DFT results

- SrAl2Te4 in Cccm, neutral Al-on-Te antisite (site 2 of 2), 28-atom cell: r2SCAN mean radial shift ⟨Δr⟩ of the defect's first neighbours (negative if inward) 0.179 Å, maximum atomic displacement in the host lattice 0.404 Å
- (110)-oriented NpSe surface in Fm-3m, film 6.0 angstroms in thickness: r2SCAN (remark: doubtful: it includes the strain energy of another functional's geometry) surface energy 0.81 J m-2
- Y2ScAlN4 in I-4, neutral Al vacancy, 40-atom cell: r2SCAN cell spin magnetic moment 3 Bohr magnetons, max. atomic spin moment ms 0.515 Bohr magnetons
- ZrTi4Ir in C2/m, (100) surface, 4.0 Å film: HSE03 near-Fermi-level density of states (DOS, window half-width ≈ 0.2 eV) 1.194 states/eV per atom
- LaTaN2O in Pbcm: r2SCAN calculated E_gap 1.68 eV [experiment: LaTaN2O (perovskite): optical gap = 2.0 eV (powder, 298 K, diffuse reflectance onset)]
- (110)-oriented TiNi4Al5 surface in P4/mmm, film 8.1 angstroms in thickness: LDA (remark: doubtful: it includes the strain energy of another functional's geometry) surface energy 1.99 J m-2
- KMnSbI6 in P312: r2SCAN+rVV10 net spin moment 0.56 μ_B/atom
- DyAgCu4 in I-4m2: PBEsol V/N 14.5 Å^3/atom